First-principles data

Task: estimate the HSE06 result for Li2Ba2Sr2Sc2HfO8Te2 [I4/mmm].
Answer: calculated least direct gap 3.48 eV and calculated band gap with spin-orbit coupling 2.99 eV

Task: estimate the r2SCAN+rVV10 result for Cu3Mg3HgSbO8 [R-3m].
Answer: shear modulus 52 GPa and Young's modulus 138 GPa

Q: What does PET-MAD, on structures that it relaxed and DFT didn't give for the LaNiGa2 (131) surface [Cmcm] (remark: on (131), nearest to Ni)?
A: The energy of CH4's fragments side by side by a learned potential, which relaxed the structures is -0.30 eV.

Task: estimate the r2SCAN result for majindeite (Mg2Mo3O8).
Answer: bulk modulus 179 GPa